Simulation summary

| Crystal | System | Method | Remark | Result |
|---|---|---|---|---|
| the gas-phase ion-pair formation e⁻ + TaCl4(NH2) → TaCl3(NH2)⁺ + Cl⁻ + e⁻ | - | PBE0-D3(BJ)//ωB97X-D3(BJ) | not checked against measurements | thermochemical threshold energy at 0 K 7.08 eV |
| clean Mo(110) versus hydroxylated monoclinic ZrO2(-111) with bridging OH at 4.5 per nm² | initial uptake of dicarbonyl(methylcyclopentadienyl)(nitrosyl)molybdenum with no inhibitor, precursor pressure of 10 Pa | transition-state theory on optB88-vdW//r²SCAN+rVV10 (no better than guessing on published processes) | r2SCAN+rVV10 missed its lab check on sticking probabilities; first steps on ideal surfaces, not a film's selectivity; this approach missed its lab check on selectivity; uptake on Mo(110) may be too high | log10 of the uptake rate on Mo(110) over that on ZrO2 (150 °C) 4.4; log10 of the uptake rate on Mo(110) over that on ZrO2 (250 °C) 4.6; log10 of the uptake rate on Mo(110) over that on ZrO2 (350 °C) 4.8 |